Computed values

We ran r2SCAN meta-GGA on an O atom (bonded to 1 In, 1 Ga and 1 Zn; 3.07 Å from the defect) at interstitial H (charge -1; as H on metal; nearest metals Zn at 1.6 Å, Zn at 1.8 Å, In at 2.7 Å, Zn at 3.2 Å and Zn at 3.6 Å) in melt-quenched amorphous InGaZnO₄ (quench rate 270 K/ps) (remark: not checked against measurements; a learned potential made the glass; the structure isn't a minimum in HSE06; usually not the lowest form at this charge; without the cell's charged background, about 0.2 eV higher per unit of positive charge; with the core hole its sign may differ) and found that its O 1s BE shift (initial state only) vs. mean O BE of the defect-free film is -0.29 eV and its initial-state contribution to the O 1s binding energy shift, referenced to the same atom with no defect present is -0.23 eV. We ran r2SCAN meta-GGA on an O atom (neighbours In at 2.19 Å (which has 4 O), In at 2.20 Å (5 O), In at 2.21 Å (6 O), In at 2.24 Å (5 O); 2.76 Å from the defect) at an O vacancy (charge 0; the missing O was bonded to 2 In and 1 Ga; nearest metals Ga at 1.7 Å, In at 1.9 Å, In at 2.0 Å, Ga at 3.7 Å and In at 3.7 Å) in amorphous In-Ga oxide (In:Ga = 1:1) (remark: not checked against measurements; a learned potential made the glass; the structure isn't a minimum in HSE06; with the core hole its sign may differ) and found that its O 1s BE shift (initial state only) vs. mean O BE of the defect-free film is 0.38 eV and its initial-state contribution to the O 1s binding energy shift, referenced to the same atom with no defect present is 0.24 eV. When an O atom (bonded to 3 In and 1 Zn; 3.83 Å from the defect) at an O vacancy holding one H (charge -1; as H on metal; the missing O was bonded to 4 In; nearest metals In at 1.7 Å, In at 2.2 Å, In at 2.3 Å, In at 2.6 Å and In at 3.7 Å) in amorphous 5:1:6 indium-gallium-zinc oxide is calculated with r2SCAN meta-GGA (remark: not checked against measurements; a learned potential made the glass; it may ionize in a larger cell; metals trap two of the electrons, and in HSE06 such forms are almost never as stable as charge +1; without the cell's charged background, about 0.2 eV higher per unit of positive charge; with the core hole its sign may differ), the O 1s BE shift (initial state only) vs. mean O BE of the defect-free film is 0.50 eV and the initial-state contribution to the O 1s binding energy shift, referenced to the same atom with no defect present is -0.10 eV. When an O atom (bonded to 1 In and 3 Zn; 3.20 Å from the defect) at an O vacancy holding one H (charge -1; as H on metal; the missing O was bonded to 1 Ga and 3 Zn; nearest metals Ga at 1.6 Å, Zn at 1.6 Å, Ga at 2.0 Å, Ga at 3.2 Å and Ga at 3.3 Å) in amorphous In-Ga-Zn oxide (In:Ga:Zn = 1:3:2) is calculated with r2SCAN meta-GGA (remark: not checked against measurements; a learned potential made the glass; it may ionize in a larger cell; metals trap two of the electrons, and in HSE06 such forms are almost never as stable as charge +1; without the cell's charged background, about 0.2 eV higher per unit of positive charge; with the core hole its sign may differ), the O 1s BE shift (initial state only) vs. mean O BE of the defect-free film is -0.52 eV and the initial-state contribution to the O 1s binding energy shift, referenced to the same atom with no defect present is 0.20 eV. When an O atom (bonded to 4 In; 2.95 Å from the defect) at interstitial H (charge -1; as a hydroxyl; nearest metals In at 2.7 Å, In at 2.7 Å, In at 2.8 Å, In at 3.0 Å and In at 3.1 Å) in non-crystalline In₂O₃ is calculated with r2SCAN meta-GGA (remark: not checked against measurements; a learned potential made the glass; it may ionize in a larger cell; metals trap two of the electrons, and in HSE06 such forms are almost never as stable as charge +1; without the cell's charged background, about 0.2 eV higher per unit of positive charge; with the core hole its sign may differ), the O 1s BE shift (initial state only) vs. mean O BE of the defect-free film is 0.04 eV and the initial-state contribution to the O 1s binding energy shift, referenced to the same atom with no defect present is 0.00 eV. We ran r2SCAN meta-GGA on an O atom (bonded to 3 In and 1 Ga; 2.58 Å from the defect) at an O vacancy (charge +2; the missing O was bonded to 4 In; nearest metals In at 2.4 Å, Ga at 2.4 Å, In at 2.6 Å, In at 2.7 Å and In at 2.7 Å) in amorphous 3:1:1 indium-gallium-zinc oxide (remark: not checked against measurements; a learned potential made the glass; the structure isn't a minimum in HSE06; without the cell's charged background, about 0.2 eV higher per unit of positive charge; with the core hole its sign may differ) and found that its O 1s BE shift (initial state only) vs. mean O BE of the defect-free film is 0.82 eV and its initial-state contribution to the O 1s binding energy shift, referenced to the same atom with no defect present is 0.39 eV. We ran r2SCAN meta-GGA on an O atom (bonded to 2 In and 2 Zn; 3.27 Å from the defect) at an O vacancy holding two H (charge +2; as one H on metal and a hydroxyl; the missing O was bonded to 1 In, 1 Ga and 2 Zn; nearest metals Zn at 1.8 Å, Zn at 2.0 Å, Ga at 2.2 Å, In at 2.9 Å and Zn at 3.3 Å) in amorphous 2:1:2 indium-gallium-zinc oxide (remark: not checked against measurements; a learned potential made the glass; without the cell's charged background, about 0.2 eV higher per unit of positive charge; with the core hole its sign may differ) and found that its O 1s BE shift (initial state only) vs. mean O BE of the defect-free film is 0.66 eV and its initial-state contribution to the O 1s binding energy shift, referenced to the same atom with no defect present is 0.07 eV. We ran r2SCAN meta-GGA on an O atom (of a hydroxyl; neighbours In at 2.12 Å (which has 5 O), In at 2.21 Å (6 O), Zn at 2.36 Å (5 O); H at 0.984 Å; 0.98 Å from the defect) at interstitial H (charge +1; as a hydroxyl; nearest metals Ga at 2.5 Å, In at 2.5 Å, In at 2.5 Å, Zn at 2.7 Å and In at 3.3 Å) in amorphous 4:1:1 indium-gallium-zinc oxide (remark: not checked against measurements; a learned potential made the glass; without the cell's charged background, about 0.2 eV higher per unit of positive charge; with the core hole its sign may differ) and found that its O 1s BE shift (initial state only) vs. mean O BE of the defect-free film is 1.24 eV and its initial-state contribution to the O 1s binding energy shift, referenced to the same atom with no defect present is 1.56 eV. We ran r2SCAN meta-GGA on an O atom (bonded to 3 Ga; 3.99 Å from the defect) at interstitial H (charge -1; as a hydroxyl; nearest metals Ga at 2.4 Å, In at 2.5 Å, In at 2.8 Å, Ga at 2.9 Å and Ga at 3.0 Å) in amorphous In-Ga oxide (In:Ga = 1:2) (remark: not checked against measurements; a learned potential made the glass; it may ionize in a larger cell; metals trap two of the electrons, and in HSE06 such forms are almost never as stable as charge +1; without the cell's charged background, about 0.2 eV higher per unit of positive charge; with the core hole its sign may differ) and found that its O 1s BE shift (initial state only) vs. mean O BE of the defect-free film is 0.57 eV and its initial-state contribution to the O 1s binding energy shift, referenced to the same atom with no defect present is 0.00 eV. We ran r2SCAN meta-GGA on an O atom (bonded to 1 Ga and 2 Zn; 3.55 Å from the defect) at an O vacancy holding two H (charge 0; as two H on metals; the missing O was bonded to 2 Ga and 1 Zn; nearest metals Ga at 1.7 Å, Zn at 1.9 Å, Ga at 2.9 Å, Zn at 3.4 Å and Zn at 3.6 Å) in a-GaZnO (Ga:Zn = 1:5) (remark: not checked against measurements; a learned potential made the glass; includes a lasting rearrangement of the glass; with the core hole its sign may differ) and found that its O 1s BE shift (initial state only) vs. mean O BE of the defect-free film is -0.68 eV and its initial-state contribution to the O 1s binding energy shift, referenced to the same atom with no defect present is -0.18 eV. We ran r2SCAN meta-GGA on an O atom (bonded to 1 In and 3 Zn; 3.35 Å from the defect) at interstitial H (charge -1; as a hydroxyl; nearest metals Zn at 2.2 Å, Zn at 2.7 Å, In at 2.7 Å, Zn at 2.7 Å and Zn at 2.8 Å) in amorphous In-Ga-Zn oxide (In:Ga:Zn = 1:1:4) (remark: not checked against measurements; a learned potential made the glass; it may ionize in a larger cell; metals trap two of the electrons, and in HSE06 such forms are almost never as stable as charge +1; without the cell's charged background, about 0.2 eV higher per unit of positive charge; with the core hole its sign may differ) and found that its O 1s BE shift (initial state only) vs. mean O BE of the defect-free film is -0.06 eV and its initial-state contribution to the O 1s binding energy shift, referenced to the same atom with no defect present is 0.06 eV. When an O atom (bonded to 2 In and 1 Ga; 3.74 Å from the defect) at interstitial H (charge -1; as H on metal; nearest metals Ga at 1.9 Å, In at 2.0 Å, Zn at 2.5 Å, In at 3.0 Å and In at 3.1 Å) in amorphous 2:1:1 indium-gallium-zinc oxide is calculated with r2SCAN meta-GGA (remark: not checked against measurements; a learned potential made the glass; usually not the lowest form at this charge; without the cell's charged background, about 0.2 eV higher per unit of positive charge; with the core hole its sign may differ), the O 1s BE shift (initial state only) vs. mean O BE of the defect-free film is -0.21 eV and the initial-state contribution to the O 1s binding energy shift, referenced to the same atom with no defect present is -0.43 eV. We ran PBEsol on HSE06 geometries on the model's only O atom bonded to three In in the amorphous InGaZnO4 in a stack of amorphous SiO₂ on an amorphous InGaZnO₄ substrate (remark: atoms' shifts narrowly missed their lab check; one small model of the interface) and found that its initial-state O 1s chemical shift referenced to the mean peak position inside the amorphous InGaZnO₄ layer is 0.09 eV. When an O atom (neighbours Ga at 1.87 Å (which has 4 O), In at 2.11 Å (5 O), In at 2.22 Å (5 O)) in amorphous In-Ga-Zn oxide (In:Ga:Zn = 10:1:1) (defect-free, quenched sample 1) is calculated with r2SCAN meta-GGA (remark: not checked against measurements; a learned potential made the glass), the O 1s BE shift (initial state only) vs. mean O BE of the defect-free film is 0.50 eV. We ran r2SCAN meta-GGA on an O atom (bonded to 3 Ga; 2.61 Å from the defect) at interstitial H (charge -1; as H on metal; nearest metals Ga at 1.6 Å, Ga at 2.0 Å, Ga at 2.7 Å, Ga at 2.8 Å and Ga at 3.2 Å) in non-crystalline Ga₂O₃ (remark: not checked against measurements; a learned potential made the glass; usually not the lowest form at this charge; without the cell's charged background, about 0.2 eV higher per unit of positive charge; with the core hole its sign may differ) and found that its O 1s BE shift (initial state only) vs. mean O BE of the defect-free film is -0.25 eV and its initial-state contribution to the O 1s binding energy shift, referenced to the same atom with no defect present is 0.21 eV. We ran r2SCAN meta-GGA on an O atom (bonded to 2 Ga and 2 Zn; to 2 Ga and 1 Zn without the defect; 2.56 Å from the defect) at an O vacancy (charge +2; the missing O was bonded to 2 Ga and 1 Zn; nearest metals Ga at 1.8 Å, Zn at 2.0 Å, Ga at 2.7 Å, Zn at 3.0 Å and Zn at 3.5 Å) in amorphous In-Ga-Zn oxide (In:Ga:Zn = 1:3:6) (remark: not checked against measurements; a learned potential made the glass; includes a lasting rearrangement of the glass; without the cell's charged background, about 0.2 eV higher per unit of positive charge; with the core hole its sign may differ) and found that its O 1s BE shift (initial state only) vs. mean O BE of the defect-free film is 0.40 eV and its initial-state contribution to the O 1s binding energy shift, referenced to the same atom with no defect present is 0.41 eV.